Calculated properties

## a-InGaZnO4 (cooling rate 3 K/ps), O atom (bonded to 2 Ga and 2 Zn; 3.43 Å from the defect) at an O vacancy (charge 0; the missing O was bonded to 2 In and 1 Ga; nearest metals Ga at 1.5 Å, In at 1.8 Å, In at 2.4 Å, Zn at 3.2 Å and Zn at 3.2 Å)
HSE06 on r²SCAN geometries results
remark: such values missed their lab check; a learned potential made the glass
¹⁷O C_Q: 3.41 MHz

## organosilicate glass (SiCOH) with one methyl group to each Si (modelled as Si22C22O33H66), one NH3 molecule, at one cell's lowest site, centred 1.94 Å from the nearest atom of the undisturbed glass, closest contact H to H 2.29 Å
r²SCAN+rVV10 results
remark: not checked against measurements; the glass is a bond-switching model
solution energy (relative to the free gas, negative if bound): -0.38 eV
solution-energy zero-point correction ΔE_ZPE: 0.06 eV

## orthorhombic TiSi2 (space group Cmcm, #63), randomly distributed Ti vacancies, concentration 18% on the titanium sublattice, 6.1 per 100 sites overall
DFT-PBEsol results
atomic RMSD from ideal lattice sites: 0.12 Å
largest principal strain against the perfect crystal at equal volume (in any cell, uncertain by up to 2 points): 0.9 %

## the gas-phase dissociative ionization e⁻ + TeMe(vinyl) → TeMe⁺ + C2H3 + 2 e⁻
PBE0-D3(BJ)//ωB97X-D3(BJ) results
remark: not checked against measurements
0 K thermochemical threshold energy: 10.95 eV